Relaxed structures from a DFT study of interstitial H near the interface of Si3N4 on the polar faces of GaN

They can include metastable forms and reference structures, such as a clean host or a free molecule. Learned potentials proposed many of the starting structures, and made any amorphous part.

A periodic cell (Ga75H22N146Si50, charge +1), relaxed in r2SCAN:
293
Lattice="11.4786 0 0 -0.4415 11.4701 0 -0.2932 -0.2245 23.9293" pbc="T T T"
H 7.226 10.315 0.035
N 10.154 1.214 0.454
N 0.031 6.612 0.545
N 9.177 4.385 0.689
N 6.986 1.955 0.809
N 3.832 2.7 0.84
N 0.757 3.549 0.84
N 6.126 4.967 0.759
N 2.163 8.848 0.836
N 10.536 9.625 0.787
N 4.296 11.08 0.796
N 1.681 0.423 0.854
N 3.053 5.766 0.869
N 8.3 7.344 0.93
N 5.26 8.07 0.896
N 7.411 10.398 1.024
Ga 8.733 2.487 1.253
Ga 10.132 7.828 1.342
Ga 9.228 10.961 1.32
Ga 0.396 1.667 1.365
Ga 5.683 3.163 1.408
Ga 10.946 4.862 1.416
Ga 4.751 6.252 1.406
Ga 1.78 7.021 1.362
Ga 0.837 10.173 1.389
Ga 6.52 0.266 1.458
Ga 3.368 0.893 1.462
Ga 2.578 4.074 1.46
Ga 7.841 5.549 1.453
Ga 3.913 9.328 1.499
Ga 6.995 8.606 1.558
N 0.353 1.742 3.346
N 8.793 2.506 3.274
N 10.965 4.833 3.34
N 10.105 7.847 3.309
N 9.218 10.938 3.303
N 6.529 0.199 3.413
N 3.471 0.952 3.416
N 5.65 3.264 3.373
N 2.568 4.003 3.409
N 7.873 5.55 3.379
N 4.813 6.32 3.383
N 1.69 7.092 3.352
N 3.907 9.367 3.42
N 0.813 10.125 3.368
N 7.001 8.615 3.465
Ga 1.679 0.453 3.987
Ga 10.087 1.24 3.989
Ga 7.01 2.002 3.954
Ga 3.899 2.739 4.028
Ga 0.8 3.513 3.993
Ga 9.209 4.269 3.978
Ga 6.1 5.035 4.016
Ga 3.022 5.81 3.973
Ga -0.054 6.604 4.011
Ga 8.351 7.337 4.007
Ga 2.119 8.863 4.019
Ga 10.529 9.647 3.97
Ga 7.455 10.43 4.003
Ga 5.228 8.087 4.052
Ga 4.34 11.161 4.058
N 7.007 2.005 5.932
N 9.216 4.287 5.936
N 3.019 5.821 5.946
N 10.53 9.658 5.935
N 1.688 0.471 5.972
N 10.091 1.239 5.958
N 3.903 2.759 5.989
N 0.809 3.525 5.955
N 6.115 5.052 5.965
N -0.067 6.595 5.964
N 8.346 7.36 5.954
N 5.227 8.114 5.991
N 2.13 8.888 5.973
N 7.455 10.428 5.961
N 4.34 11.177 6.011
Ga 6.564 0.228 6.585
Ga 3.446 0.985 6.62
Ga 0.375 1.75 6.613
Ga 8.761 2.507 6.584
Ga 5.679 3.263 6.585
Ga 2.574 4.043 6.589
Ga 10.979 4.803 6.587
Ga 7.89 5.571 6.552
Ga 4.78 6.321 6.587
Ga 1.71 7.1 6.589
Ga 10.105 7.891 6.594
Ga 7.006 8.638 6.565
Ga 3.892 9.385 6.604
Ga 0.808 10.161 6.61
Ga 9.221 10.925 6.598
N 8.754 2.518 8.546
N 5.679 3.274 8.55
N 10.995 4.81 8.547
N 7.895 5.597 8.495
N 4.781 6.332 8.54
N 1.715 7.117 8.539
N 7 8.652 8.519
N 6.556 0.226 8.556
N 3.45 1.001 8.606
N 0.384 1.756 8.595
N 2.576 4.05 8.559
N 10.115 7.926 8.552
N 3.891 9.387 8.555
N 0.819 10.165 8.591
N 9.228 10.931 8.562
Ga 9.208 4.32 9.122
Ga 6.135 5.074 9.124
Ga -0.053 6.621 9.139
Ga 8.344 7.384 9.109
Ga 5.236 8.12 9.13
Ga 4.342 11.161 9.143
Ga 1.682 0.461 9.242
Ga 10.082 1.249 9.191
Ga 6.992 2.005 9.201
Ga 3.91 2.81 9.186
Ga 0.834 3.539 9.242
Ga 3.011 5.833 9.191
Ga 2.136 8.882 9.227
Ga 7.458 10.429 9.158
Ga 10.549 9.698 9.28
N 8.358 7.425 11.046
N 10.064 1.263 11.132
N 9.196 4.362 11.052
N 6.147 5.085 11.059
N 3.009 5.835 11.14
N -0.058 6.655 11.064
N 5.255 8.123 11.088
N 7.452 10.434 11.119
N 4.301 11.136 11.118
N 6.975 1.988 11.191
N 3.92 2.822 11.195
N 0.835 3.548 11.247
N 2.157 8.863 11.191
N 1.713 0.449 11.267
N 10.57 9.765 11.322
Ga 3.492 1.016 11.545
Ga 7.016 8.642 11.635
Ga 6.507 0.175 11.745
Ga 8.775 2.581 11.713
Ga 10.96 4.886 11.658
Ga 7.888 5.665 11.672
Ga 4.793 6.328 11.677
Ga 10.114 7.925 11.745
Ga 5.71 3.332 11.766
Ga 1.676 7.076 11.822
Ga 3.929 9.332 11.784
Ga 0.337 1.742 11.861
Ga 2.593 4.104 11.946
Ga 9.146 11.02 11.87
Ga 0.93 10.114 12.035
H 0.21 1.475 13.383
N 5.749 11.049 13.526
N 8.929 2.918 13.556
N 10.763 5.19 13.586
N 8.05 5.822 13.62
N 4.928 6.315 13.58
N 10.015 7.825 13.649
H 4.632 1.52 13.688
N 5.833 3.83 13.682
H 6.602 4.521 13.708
N 1.396 7.114 13.744
N 7.043 8.525 13.67
N 2.95 4.321 13.813
N 4.011 8.785 13.787
N 8.496 11.3 13.918
H -0.064 4.505 14.014
N 1.534 9.804 13.969
Si 9.112 4.552 14.074
Si 8.447 7.428 14.193
Si 5.422 7.751 14.246
H 4.127 9.73 14.171
H 6.191 3.055 14.277
Si 4.515 4.846 14.347
Si -0.214 6.807 14.284
Si 7.033 10.3 14.307
H 0.412 2.606 14.433
Si 2.352 8.326 14.508
H 9.304 10.936 14.473
Si 5.613 0.804 14.607
Si 8.602 1.63 14.691
N 6.987 1.619 15.148
N 0.519 3.342 15.135
Si 2.166 3.835 15.266
Si 0.854 10.567 15.272
N 1.468 0.77 15.511
N 9.167 4.326 15.735
N 10.634 10.58 15.694
N 3.378 2.64 15.793
N 4.594 0.194 15.93
N 9.975 1.765 15.859
N 5.685 7.607 15.929
N 8.47 7.813 15.89
N 6.622 10.075 15.949
N -0.392 6.742 16.025
Si 10.542 3.386 16.138
N 4.659 4.816 16.074
N 2.793 8.003 16.18
Si -0.198 0.758 16.268
Si 2.998 1.091 16.282
H 9.05 5.109 16.363
N 1.924 5.175 16.409
Si 7.041 8.497 16.54
Si 4.533 3.272 16.922
Si 9.822 7.542 16.932
Si 4.352 7.846 16.94
N 1.281 9.99 16.908
H 6.347 1.946 16.974
Si 5.276 10.735 16.959
Si 3.414 5.318 17.226
Si 0.469 5.666 17.162
Si -0.374 10.164 17.321
N 11.021 4.129 17.59
Si 2.501 9.12 17.627
N 4.262 9.46 17.609
N 5.651 2.247 17.671
N 2.582 1.278 17.926
H 6.798 6.014 17.858
N -0.186 0.284 18.001
N 10.309 8.872 17.965
N 9.387 6.388 18.103
N 4.037 6.62 18.121
N 6.848 0.033 18.176
N 3.498 3.908 18.167
N 7.097 8.688 18.219
H 1.998 0.556 18.32
N 0.591 6.675 18.591
H 8.711 2.075 18.656
Si 7.916 5.944 18.814
Si 2.667 2.659 18.929
Si 7.37 10.298 18.921
Si 10.035 3.821 19.046
Si 5.895 1.214 19.129
N 9.604 2.145 19.139
N 8.337 4.373 19.329
Si 10.34 0.637 19.437
Si 10.557 6.448 19.39
N 2.082 8.793 19.35
N 8.972 10.614 19.532
Si 10.107 9.243 19.672
Si 4.264 6.214 19.847
Si 6.491 8.059 19.781
Si 1.593 7.205 19.945
N 4.966 -0.121 19.956
N 1.289 2.967 19.955
N 3.799 2.244 20.124
N 10.913 4.905 20.071
N 5.417 4.846 20.165
N 6.387 2.419 20.343
N 2.551 5.792 20.271
N 7.494 6.794 20.282
N 9.893 7.714 20.331
N 4.879 7.858 20.305
Si 7.106 3.977 20.434
N 6.625 9.698 20.351
N 2.131 0.266 20.517
Si 1.112 4.59 20.61
N -0.039 9.84 20.628
Si 1.706 10.012 20.603
Si 4.886 3.311 20.75
Si 3.765 0.687 20.802
Si 4.767 9.691 20.824
N 10.977 0.893 21.144
Si 1.121 1.55 21.057
H -0.398 10.659 21.136
Si 8.694 7.319 21.492
H 0.167 8.184 21.525
N 0.701 7.315 21.562
N 3.128 9.833 21.694
Si 7.252 10.047 21.945
N 8.356 0.239 22.165
N 7.357 4.246 22.172
N 0.765 4.784 22.32
N 8.2 8.697 22.338
N 4.514 3.593 22.41
N 9.546 5.979 22.372
N 5.518 10.103 22.429
H 7.553 0.784 22.504
N 4.067 0.9 22.478
Si 9.794 1.221 22.509
N 1.665 2.26 22.54
N 10.112 2.993 22.528
H 5.494 6.082 22.55
Si -0.164 6.195 22.653
Si 8.962 4.353 22.839
Si 5.782 4.686 22.935
Si 3.42 2.371 23.046
Si 0.372 3.312 23.046
Si 4.042 10.795 22.975
H 1.932 8.627 23.744
H 10.176 9.388 23.695
H 7.95 7.286 23.849
H 5.004 7.91 23.806

A periodic cell (Ga75H22N146Si50, charge -1), relaxed in r2SCAN:
293
Lattice="11.4786 0 0 -0.4415 11.4701 0 -0.2932 -0.2245 23.9293" pbc="T T T"
H 7.223 10.319 0.022
N 10.155 1.219 0.449
N 0.03 6.615 0.543
N 9.178 4.389 0.686
N 1.68 0.426 0.839
N 6.987 1.959 0.793
N 3.833 2.705 0.833
N 0.758 3.554 0.835
N 6.129 4.972 0.755
N 2.162 8.851 0.825
N 10.533 9.628 0.778
N 4.298 11.083 0.785
N 3.054 5.771 0.856
N 8.299 7.349 0.922
N 5.259 8.073 0.884
N 7.41 10.402 1.011
Ga 8.732 2.49 1.252
Ga 10.131 7.831 1.341
Ga 9.226 10.965 1.316
Ga 0.397 1.67 1.361
Ga 5.686 3.166 1.403
Ga 10.946 4.865 1.414
Ga 4.75 6.255 1.403
Ga 1.78 7.024 1.359
Ga 0.836 10.177 1.382
Ga 6.521 0.271 1.451
Ga 3.367 0.895 1.452
Ga 2.579 4.079 1.455
Ga 7.841 5.553 1.452
Ga 6.993 8.611 1.55
Ga 3.911 9.331 1.489
N 0.349 1.744 3.335
N 8.789 2.507 3.266
N 10.961 4.835 3.333
N 1.686 7.093 3.342
N 10.101 7.849 3.301
N 9.214 10.94 3.292
N 6.526 0.203 3.4
N 3.467 0.953 3.4
N 5.648 3.266 3.362
N 2.564 4.006 3.398
N 7.869 5.553 3.373
N 4.81 6.322 3.374
N 3.903 9.369 3.405
N 0.808 10.126 3.354
N 6.996 8.618 3.453
Ga 1.675 0.454 3.986
Ga 10.083 1.241 3.99
Ga 7.004 2.003 3.961
Ga 3.895 2.74 4.024
Ga 0.798 3.514 3.994
Ga 9.205 4.271 3.979
Ga 6.096 5.036 4.017
Ga 3.018 5.812 3.976
Ga -0.058 6.606 4.011
Ga 8.346 7.341 4.008
Ga 2.116 8.865 4.016
Ga 10.524 9.65 3.971
Ga 7.449 10.433 4.005
Ga 5.223 8.091 4.051
Ga 4.337 11.163 4.053
N 10.081 1.237 5.948
N 6.998 2.005 5.926
N 0.802 3.525 5.944
N 9.209 4.286 5.926
N 3.012 5.82 5.936
N 8.337 7.362 5.945
N 10.52 9.66 5.925
N 1.68 0.47 5.953
N 3.896 2.759 5.97
N 6.107 5.051 5.956
N -0.074 6.596 5.955
N 5.22 8.118 5.979
N 2.125 8.888 5.96
N 7.446 10.431 5.952
N 4.336 11.177 5.99
Ga 6.552 0.227 6.602
Ga 3.44 0.982 6.62
Ga 0.369 1.747 6.617
Ga 8.752 2.506 6.59
Ga 5.666 3.261 6.598
Ga 2.57 4.039 6.596
Ga 10.973 4.802 6.591
Ga 7.883 5.571 6.555
Ga 4.772 6.326 6.588
Ga 1.704 7.102 6.592
Ga 10.096 7.892 6.6
Ga 6.998 8.643 6.574
Ga 3.886 9.393 6.612
Ga 0.801 10.161 6.615
Ga 9.209 10.925 6.609
N 8.744 2.517 8.538
N 5.66 3.272 8.546
N 2.569 4.042 8.547
N 10.984 4.811 8.539
N 7.886 5.596 8.483
N 4.77 6.339 8.524
N 1.708 7.115 8.53
N 10.103 7.925 8.544
N 6.992 8.656 8.512
N 3.882 9.397 8.546
N 6.54 0.225 8.555
N 3.437 0.994 8.565
N 0.374 1.753 8.577
N 0.807 10.159 8.574
N 9.21 10.929 8.561
Ga 9.195 4.319 9.131
Ga 6.12 5.077 9.121
Ga -0.061 6.622 9.142
Ga 8.329 7.385 9.124
Ga 5.225 8.131 9.141
Ga 10.076 1.248 9.197
Ga 6.978 2.003 9.214
Ga 3.886 2.774 9.224
Ga 0.827 3.533 9.239
Ga 3.004 5.825 9.192
Ga 2.131 8.886 9.23
Ga 7.437 10.429 9.195
Ga 4.314 11.18 9.193
Ga 1.69 0.459 9.258
Ga 10.54 9.699 9.288
N 6.134 5.106 11.039
N 8.345 7.417 11.038
N 10.049 1.262 11.127
N 9.187 4.357 11.055
N 2.998 5.829 11.127
N -0.063 6.653 11.059
N 5.241 8.133 11.071
N 7.429 10.437 11.142
N 4.273 11.158 11.119
N 1.68 0.438 11.202
N 6.964 2.004 11.186
N 3.888 2.789 11.172
N 0.822 3.544 11.229
N 2.151 8.862 11.185
N 10.55 9.753 11.31
Ga 8.758 2.575 11.715
Ga 5.659 3.346 11.72
Ga 10.957 4.881 11.652
Ga 7.868 5.66 11.696
Ga 4.781 6.348 11.68
Ga 10.092 7.917 11.745
Ga 7.002 8.641 11.714
Ga 6.466 0.181 11.791
Ga 0.344 1.718 11.834
Ga 1.677 7.075 11.819
Ga 3.933 9.362 11.78
Ga 3.442 0.993 11.875
Ga 2.599 4.078 11.926
Ga 9.127 11.014 11.883
Ga 0.92 10.132 12.003
H 3.403 0.962 13.426
H 0.238 1.5 13.37
N 8.975 2.908 13.568
N 5.695 3.823 13.61
N 10.799 5.187 13.585
N 8.077 5.749 13.625
N 4.829 6.366 13.578
N 9.993 7.798 13.642
N 7.01 8.306 13.605
N 5.733 11.158 13.583
N 1.405 7.127 13.74
H 6.609 4.222 13.835
N 2.92 4.331 13.801
N 4.033 8.836 13.779
N 9.102 -0.086 13.896
H -0.009 4.516 13.999
N 1.512 9.796 13.965
H 5.57 2.81 14.061
Si 9.158 4.539 14.079
H 4.182 9.79 14.137
Si 8.395 7.395 14.159
Si 5.465 7.777 14.204
Si 4.484 4.889 14.3
Si -0.21 6.821 14.27
H 0.447 2.619 14.448
H 9.416 10.911 14.44
Si 2.382 8.348 14.483
Si 5.565 1.051 14.615
Si 7.045 11.024 14.643
Si 8.841 1.633 14.708
N 0.554 3.369 15.137
N 7.328 1.184 15.296
Si 2.188 3.852 15.261
Si 0.877 10.563 15.278
N 1.505 0.761 15.549
N 9.216 4.308 15.746
N 10.659 10.596 15.722
N 3.35 2.66 15.828
N 10.106 1.796 15.919
N 5.688 7.611 15.913
N 8.47 7.788 15.877
N 4.606 0.225 15.991
N 4.661 4.827 16.044
N -0.377 6.755 16.025
N 6.623 10.081 15.998
Si 10.619 3.419 16.16
N 2.811 8.015 16.172
Si -0.109 0.762 16.314
Si 3.036 1.094 16.299
H 9.073 5.099 16.358
N 1.945 5.196 16.417
Si 7.046 8.505 16.489
Si 4.556 3.285 16.89
Si 9.815 7.541 16.91
Si 4.371 7.852 16.92
N 1.296 9.98 16.923
H 6.403 1.938 16.995
Si 5.264 10.737 16.97
Si 3.442 5.326 17.212
Si 0.499 5.702 17.159
Si -0.354 10.152 17.331
N 11.066 4.161 17.614
Si 2.523 9.113 17.622
N 4.274 9.45 17.637
N 5.702 2.288 17.658
N 2.601 1.291 17.947
H 6.809 6.005 17.855
N -0.143 0.268 18.04
N 10.309 8.867 17.966
N 9.4 6.392 18.102
N 4.055 6.628 18.116
N 6.856 0.046 18.196
N 3.541 3.923 18.171
N 7.109 8.683 18.2
H 2.041 0.56 18.356
H 8.765 2.081 18.603
N 0.605 6.694 18.602
Si 7.93 5.95 18.806
Si 2.685 2.682 18.921
Si 7.377 10.295 18.9
Si 10.059 3.835 19.048
Si 5.919 1.227 19.121
N 9.631 2.154 19.133
N 8.354 4.38 19.334
Si 10.355 0.637 19.437
Si 10.567 6.462 19.383
N 2.096 8.799 19.361
N 8.978 10.617 19.534
Si 10.113 9.247 19.666
Si 4.273 6.226 19.833
Si 6.499 8.063 19.754
N 4.973 -0.103 19.958
N 1.298 2.984 19.953
Si 1.605 7.217 19.952
N 3.79 2.268 20.144
N 10.921 4.923 20.082
N 5.429 4.86 20.174
N 6.389 2.433 20.343
N 2.561 5.803 20.279
N 7.501 6.8 20.276
N 9.903 7.72 20.335
N 4.891 7.863 20.304
N 6.632 9.699 20.338
Si 7.113 3.991 20.429
N 2.139 0.273 20.526
Si 1.122 4.604 20.608
N -0.032 9.843 20.633
Si 1.715 10.018 20.602
Si 4.893 3.326 20.748
Si 3.772 0.704 20.798
Si 4.779 9.698 20.809
Si 1.13 1.562 21.05
N 10.986 0.902 21.148
H -0.39 10.662 21.138
Si 8.697 7.326 21.483
H 0.176 8.195 21.533
N 0.71 7.326 21.574
N 3.139 9.837 21.694
Si 7.26 10.051 21.929
N 8.364 0.244 22.16
N 7.364 4.253 22.171
N 0.772 4.793 22.322
N 8.207 8.702 22.334
N 4.522 3.604 22.412
N 9.548 5.986 22.373
N 5.529 10.113 22.419
H 7.563 0.783 22.511
N 4.076 0.909 22.477
Si 9.802 1.228 22.504
N 1.672 2.271 22.536
N 10.117 3.001 22.525
H 5.506 6.093 22.551
Si -0.161 6.202 22.651
Si 8.966 4.361 22.836
Si 5.789 4.694 22.931
Si 3.427 2.38 23.039
Si 0.377 3.32 23.042
Si 4.051 10.8 22.963
H 1.929 8.626 23.732
H 10.168 9.388 23.686
H 7.952 7.289 23.841
H 5.004 7.909 23.794

A periodic cell (Ga75H22N146Si50, charge +2, net moment 1 μB), relaxed in r2SCAN:
293
Lattice="11.4786 0 0 -0.4415 11.4701 0 -0.2932 -0.2245 23.9293" pbc="T T T"
H 7.232 10.328 0.029
N 10.154 1.227 0.456
N 0.025 6.63 0.551
N 9.178 4.399 0.692
N 1.685 0.434 0.849
N 6.989 1.967 0.803
N 6.13 4.981 0.766
N 2.166 8.859 0.834
N 10.538 9.638 0.783
N 4.301 11.091 0.797
N 3.838 2.711 0.854
N 0.755 3.564 0.854
N 3.054 5.776 0.864
N 8.302 7.358 0.927
N 5.261 8.08 0.892
N 7.413 10.409 1.018
Ga 8.733 2.5 1.258
Ga 10.131 7.845 1.346
Ga 9.23 10.971 1.319
Ga 0.401 1.677 1.369
Ga 5.691 3.174 1.414
Ga 10.944 4.878 1.424
Ga 4.749 6.265 1.407
Ga 1.782 7.031 1.36
Ga 0.84 10.184 1.386
Ga 6.526 0.278 1.457
Ga 3.37 0.9 1.467
Ga 2.581 4.087 1.468
Ga 7.844 5.566 1.457
Ga 3.915 9.336 1.497
Ga 6.995 8.617 1.552
N 0.358 1.748 3.346
N 8.798 2.514 3.273
N 10.968 4.843 3.342
N 1.693 7.099 3.348
N 10.108 7.857 3.309
N 9.221 10.946 3.297
N 6.534 0.207 3.411
N 3.475 0.957 3.417
N 5.655 3.271 3.375
N 2.573 4.011 3.412
N 7.877 5.561 3.379
N 4.815 6.328 3.381
N 3.911 9.374 3.417
N 0.816 10.133 3.365
N 7.003 8.623 3.458
Ga 1.683 0.459 3.985
Ga 10.091 1.244 3.984
Ga 7.016 2.009 3.952
Ga 3.902 2.745 4.026
Ga 0.803 3.521 3.989
Ga 9.213 4.28 3.973
Ga 6.104 5.045 4.009
Ga 3.025 5.819 3.97
Ga -0.05 6.614 4.008
Ga 8.354 7.349 4.004
Ga 5.233 8.094 4.047
Ga 2.123 8.869 4.011
Ga 10.531 9.656 3.966
Ga 7.459 10.435 3.997
Ga 4.345 11.166 4.054
N 7.015 2.008 5.93
N 0.813 3.529 5.95
N 9.223 4.295 5.928
N 3.024 5.824 5.941
N 8.349 7.368 5.949
N 10.53 9.664 5.931
N 1.694 0.473 5.972
N 10.097 1.237 5.952
N 3.907 2.759 5.99
N 6.121 5.056 5.957
N -0.061 6.602 5.96
N 5.234 8.116 5.986
N 2.135 8.89 5.965
N 7.462 10.431 5.954
N 4.348 11.177 6.009
Ga 7.896 5.578 6.538
Ga 6.574 0.227 6.573
Ga 3.453 0.981 6.61
Ga 0.379 1.754 6.598
Ga 8.775 2.514 6.565
Ga 5.686 3.269 6.567
Ga 2.578 4.047 6.577
Ga 10.986 4.81 6.576
Ga 4.785 6.323 6.576
Ga 1.716 7.102 6.58
Ga 10.108 7.896 6.586
Ga 7.011 8.645 6.563
Ga 3.897 9.382 6.591
Ga 0.809 10.159 6.595
Ga 9.221 10.926 6.598
N 6.569 0.224 8.548
N 8.779 2.527 8.524
N 5.688 3.278 8.535
N 11.008 4.816 8.537
N 7.902 5.602 8.479
N 4.786 6.325 8.529
N 1.726 7.113 8.531
N 10.119 7.928 8.543
N 7.005 8.658 8.518
N 3.896 9.377 8.543
N 3.459 0.986 8.615
N 0.389 1.758 8.582
N 2.583 4.048 8.552
N 0.816 10.157 8.578
N 9.222 10.93 8.571
Ga 7.02 2.011 9.146
Ga 3.919 2.806 9.145
Ga 9.219 4.333 9.101
Ga 6.148 5.081 9.101
Ga -0.045 6.628 9.123
Ga 8.347 7.387 9.104
Ga 5.245 8.11 9.119
Ga 4.366 11.14 9.118
Ga 1.669 0.452 9.206
Ga 10.091 1.249 9.176
Ga 0.839 3.54 9.224
Ga 3.02 5.831 9.183
Ga 2.138 8.88 9.208
Ga 7.454 10.423 9.182
Ga 10.547 9.694 9.27
N 9.216 4.379 11.031
N 6.163 5.086 11.047
N -0.045 6.669 11.048
N 8.36 7.426 11.027
N 10.081 1.261 11.125
N 7.025 2.017 11.117
N 3.017 5.82 11.144
N 5.255 8.097 11.063
N 4.329 11.105 11.113
N 1.7 0.435 11.238
N 3.934 2.788 11.179
N 0.847 3.546 11.24
N 2.152 8.861 11.177
N 7.422 10.443 11.174
N 10.563 9.77 11.322
Ga 3.481 0.971 11.414
Ga 5.734 3.327 11.642
Ga 10.978 4.902 11.629
Ga 6.506 0.239 11.72
Ga 8.813 2.602 11.666
Ga 7.903 5.672 11.684
Ga 4.806 6.313 11.674
Ga 10.105 7.923 11.73
Ga 7.009 8.623 11.698
Ga 3.93 9.294 11.741
Ga 0.35 1.741 11.847
Ga 1.683 7.074 11.81
Ga 2.612 4.081 11.914
Ga 9.134 11.022 11.855
Ga 0.925 10.108 12.018
H 0.252 1.494 13.382
N 9.051 2.961 13.519
N 6.109 0.376 13.582
N 10.821 5.233 13.563
N 8.088 5.771 13.623
N 4.95 6.222 13.585
N 10.003 7.828 13.628
N 6.994 8.305 13.587
N 5.864 3.541 13.671
N 1.426 7.128 13.742
N 4.067 8.756 13.745
H 6.742 4.084 13.763
N 3.046 4.181 13.808
N 8.984 0.02 13.975
H 0.006 4.555 13.972
N 1.565 9.822 13.975
Si 9.205 4.592 14.062
Si 8.405 7.435 14.15
Si 5.497 7.692 14.196
H 4.229 9.682 14.155
Si 4.611 4.756 14.313
Si -0.205 6.855 14.267
Si 6.034 1.913 14.423
H 0.472 2.643 14.439
Si 2.397 8.342 14.493
H 9.246 10.93 14.504
Si 7.337 -0.139 14.709
Si 8.979 1.742 14.695
H 3.799 2.369 14.978
N 0.566 3.418 15.1
H 4.519 -0.017 15.191
Si 2.155 3.948 15.244
Si 0.853 10.542 15.285
N 7.415 1.54 15.376
N 1.464 0.759 15.538
N 9.254 4.329 15.724
N 10.639 10.582 15.729
N 10.166 1.84 15.928
N 3.312 2.596 15.855
N 5.696 7.65 15.905
N 8.469 7.887 15.854
N 6.466 10.209 15.904
N -0.378 6.792 16.018
N 4.705 4.728 16.051
N 4.351 0.111 16.188
Si 10.658 3.467 16.173
N 2.829 8.04 16.174
Si -0.132 0.74 16.337
H 9.059 5.091 16.36
N 1.97 5.248 16.385
Si 7.03 8.613 16.433
Si 2.874 1.024 16.451
Si 9.796 7.572 16.909
Si 4.383 7.853 16.937
N 1.292 9.991 16.931
Si 4.579 3.256 16.981
H 6.431 1.95 17.093
Si 5.204 10.73 17.083
Si 3.464 5.321 17.203
Si 0.503 5.75 17.164
Si -0.364 10.143 17.351
N -0.369 4.193 17.618
Si 2.511 9.108 17.649
N 5.668 2.23 17.714
N 4.276 9.409 17.708
H 6.816 6.011 17.822
N -0.157 0.262 18.045
N 2.439 1.364 18.018
N 10.293 8.873 17.982
N 3.484 3.901 18.132
N 9.397 6.397 18.078
N 4.086 6.601 18.1
N 7.087 8.758 18.146
N 6.835 0.055 18.216
H 1.828 0.676 18.439
N 0.609 6.723 18.597
H 8.756 2.111 18.654
Si 7.925 5.952 18.788
Si 7.377 10.318 18.924
Si 2.646 2.725 19
N 9.658 2.175 19.12
Si 10.068 3.857 19.06
Si 5.903 1.216 19.199
N 8.353 4.385 19.323
Si 10.562 6.485 19.375
N 2.082 8.81 19.372
Si 10.353 0.652 19.466
N 8.971 10.639 19.543
Si 6.489 8.082 19.722
Si 10.1 9.26 19.688
Si 4.278 6.225 19.85
N 4.951 -0.108 19.965
N 1.286 3.012 20.013
Si 1.599 7.23 19.973
N 3.821 2.263 20.125
N 10.922 4.953 20.081
N 5.421 4.846 20.154
N 7.494 6.821 20.235
N 2.56 5.812 20.273
N 9.89 7.728 20.332
N 4.885 7.866 20.289
N 6.625 9.702 20.337
N 6.407 2.432 20.373
Si 7.121 4.001 20.44
N 2.123 0.289 20.544
Si 1.108 4.634 20.647
N -0.043 9.856 20.641
Si 1.702 10.03 20.622
Si 3.757 0.705 20.819
Si 4.905 3.323 20.779
Si 4.764 9.684 20.831
Si 1.116 1.568 21.1
N 10.976 0.908 21.165
H -0.403 10.669 21.157
Si 8.683 7.328 21.482
H 0.167 8.202 21.532
N 0.702 7.334 21.574
N 3.127 9.846 21.701
Si 7.251 10.053 21.938
N 8.353 0.249 22.167
N 7.36 4.276 22.173
N 0.761 4.811 22.345
N 8.196 8.704 22.327
N 4.518 3.61 22.424
N 9.539 5.997 22.371
N 5.518 10.113 22.419
H 7.552 0.783 22.529
N 4.074 0.919 22.486
Si 9.788 1.236 22.529
N 10.114 3.011 22.53
H 5.489 6.097 22.548
N 1.67 2.282 22.567
Si -0.175 6.219 22.67
Si 8.964 4.372 22.846
Si 5.785 4.706 22.949
Si 4.047 10.808 22.981
Si 3.425 2.387 23.067
Si 0.37 3.334 23.066
H 1.935 8.636 23.741
H 10.179 9.399 23.691
H 7.955 7.295 23.846
H 5.004 7.916 23.802
